Al2 B5 N8 Sc1 (P3m1)
functional: r2SCAN+D3(BJ)
ρ: 2.568 g/cm3
average nearest-neighbor distance ⟨d_NN⟩: 1.627 Å
lattice parameter a: 2.706 Å
unit cell dimension c: 27.02 Å
average distance from the Sc site to its 3 nearest neighbors: 1.886 Å

Ba1 In4 P2 (C2/m)
functional: r2SCAN
ρ: 5.790 g/cm3
average nearest-neighbor distance ⟨d_NN⟩: 2.785 Å
lattice parameter a: 11.69 Å
lattice parameter b: 3.902 Å
unit cell dimension c: 9.220 Å
∠(a, c) of the conventional cell: 116.1 degrees

Al1 Ba4 Zn2 (R3̄m)
functional: AM05
DOS within ~0.2 eV of E_F: 0.940 states/eV per atom

C2N2Te2 (P212121), at 1 GPa
functional: RS-DDH
calculated VBM–CBM gap: 3.6 eV

Fe2CoNiGe8 (Immm), +0.8% biaxial strain in the (010) plane
functional: PBEsol
lattice parameter a: 6.130 Å
lattice parameter b: 8.038 Å
unit cell dimension c: 8.119 Å
ρ: 6.728 g/cm3
average nearest-neighbor distance ⟨d_NN⟩: 2.291 Å
shortest center-to-vertex distance in the Ni coordination polyhedron: 2.293 Å

Cu2 Fe3 Pt3 (Cmmm)
functional: PBEsol
remark: without LO-TO splitting
highest optical phonon frequency at Γ: 248 cm⁻¹

Ca1 P1 Pd2 Si1 (I4mm), uniaxially strained by +1% along [100], zero transverse strain
functional: MS0
DOS within ~0.2 eV of E_F: 0.418 states/eV per atom

Ba2 Co1 Ni3 P8 (P4̄m2)
functional: PBEsol
DOS within ~0.4 eV of E_F: 0.451 states/eV per atom

Ag1 Ba2 F2 Li1 Te2 (P4̄m2)
functional: PBEsol
volume: 24 Å³/atom

C1 O1 Se1 (R3m), (101̄0)-plane biaxial strain: +1.5%
functional: r2SCAN+D3(BJ)
remark: without LO-TO splitting
highest optical phonon frequency at Γ: 2013 cm⁻¹

Cu1 Ni2 Sn1 (P4/mmm)
functional: LDA
calculated VBM–CBM gap: 0.0 eV

CH₆BF₄N₃ (R3m), at a pressure of 1 GPa
functional: HISS
conduction-band effective mass: 1.95 m0